DFT results

We ran HISS on Ti13Nb3 in Amm2 and found that its DOS near EF (about ±0.4 eV) is 0.693 states/eV per atom.
When the (100) surface of MgCu₂Zn₄ in I4/mmm (film thickness 9.5 Å) is calculated with r²SCAN+D4 (remark: doubtful), the work function φ is 4.07 eV.
We ran r²SCAN on carbon-site nitrogen (N_C) in Sc₃CP in Cmcm (1 out of 6) (remark: doubtful: the average over energy may be far from the value at the Fermi level itself, and can even change the other way) and found that its DOS near EF (about ±0.4 eV) is 0.675 states/eV per atom.
We ran r²SCAN+SOC on a neutral native scandium interstitial (Scᵢ) in Sc₂Sn₃Bi in I4₁/amd (relative to the pure elements, supercell of 24 atoms) (remark: doubtful: it includes the strain energy of another functional's geometry) and found that its formation energy E_f is 1.87 eV.
When the (112̄0) surface of CaIrGaAl in R3m (film thickness 4.3 Å) is calculated with BEEF-vdW (remark: doubtful: it includes the strain energy of another functional's geometry), the surface energy per unit area is 1.08 J/m2.
We ran r²SCAN+D3(BJ) on a freestanding sheet of MoVS₄ in C2/m (thickness 1 layer) and found that its work function φ is 6.09 eV.
When the (0001) surface of BaMo3Se3 in P63/m (11.2 Å film) is calculated with vdW-DF3-opt1 (remark: doubtful: it includes the strain energy of another functional's geometry), the surface energy per unit area is 1.04 J/m2.
When indium-site cadmium (Cd_In) in InAl₄P₂As₃ in I4̄m2 (1 out of 5) is calculated with SevenNet-0 (machine-learned potential), the substitutional energy is 0.18 eV.
We ran r²SCAN+D3(BJ)-ATM on the (101) surface of SrRuZnP in P4/nmm (film thickness 11.1 Å) and found that its work function φ is 3.58 eV.
When La₂TaNbO₈ in Cm is calculated with r²SCAN (remark: doubtful), the hole effective mass (harmonic mean over directions) is 2.618 m_e.
We ran HSE12s on silicon-site chromium (Cr_Si) in ilmenite-type zinc metasilicate (1 out of 8) (remark: doubtful) and found that its theoretical maximum bandgap in the neighbourhood of the Fermi energy is 2.987 eV.
We ran r²SCAN on a neutral platinum vacancy defect (Vac_Pt) (site 4 of 4) in Mg₂Pt₉Ni in P4/mmm (periodic cell with 48 atoms) and found that its average displacement of first-nearest-neighbor atoms away from the defect site is -0.052 Å and its greatest distance moved by any host atom is 0.104 Å.